Calculations on a free-standing 2D crystal of monoclinic PtTiSe$_{2}$Te$_{2}$ (Pm) (1 layer) with r2SCAN+rVV10 (remark: doubtful: it includes the strain energy of another functional's geometry) yield an energy of formation of -0.61 eV/atom.
Calculations on orthorhombic AlYGe (Cmcm) with PET-OMat-S (machine-learned potential) yield an energy of formation of -0.66 eV/atom.
Calculations on rhombohedral AlInHgO$_{4}$ (R3m) with GGA-PBE yield an energy of formation of -1.58 eV/atom.
Calculations on Hf3ZrN4 (Pm-3m) with r²SCAN yield an energy of formation of -1.99 eV/atom.